First-principles data

Compound, Case, Functional, Remark, Result
alpha-alumina, "Ge on the Al site, charge state +1, free-carrier scattering neglected, defect concentration 1 × 10²⁰ cm⁻³, directionally averaged", PBEsol (partly with r²SCAN force constants) + T-matrix and Boltzmann transport, the same calculation in r2SCAN missed its lab check on dopants that give free carriers; the defect's scattering is probably a little low, lattice thermal conductivity at 300 K with defect scattering from force-constant changes only 35.6 W/(m K)
Cu(111) (clean surface), "tetraisopropoxohafnium adsorbed on a full inhibitor layer of aniline (bound by aniline → C6H6N* + ½ H2; 5.4 per nm²), in-plane cell area 1.48 nm², pressure of the gas 10 Pa", transition-state theory on rev-vdW-DF2//r²SCAN+rVV10, not checked against measurements; with estimated vibrations, "log10 of the equilibrium fractional coverage by the intact molecule at 250 °C, ignoring reactions -9.9"
a-InGaZnO (In:Ga:Zn = 2:1:3), "In atom (bonded to 5 O; 2.99 Å from the defect) at an O vacancy (charge +2; the missing O was bonded to 1 In, 1 Ga and 2 Zn; nearest metals Zn at 2.1 Å, Zn at 2.1 Å, In at 2.4 Å, Ga at 2.6 Å and In at 3.0 Å)", LAK on r²SCAN geometries, "such values missed their lab check, which had only other elements; a learned potential made the glass; the sign means little, as η is near 1", ¹¹⁵In NMR quadrupolar coupling parameter C_Q -141 MHz
H-covered Ge(001)-2×1, "band of the bend of H bonded to two Ge (mixed with the bend of GeH bonded to two Ge; the higher in wavenumber of 2 such; one mode per cell) at the reacting site after the step H* + H* → H2(g) (with both atoms from the first of two neighbouring top atoms that aren't dimerised (GeH-H and GeH-H); each site atom also has an outer H), 2.6 nm² cell", PBEsol, not checked against measurements; the product may have lower forms, IR intensity per cell with the field normal to the surface 1.6 km/mol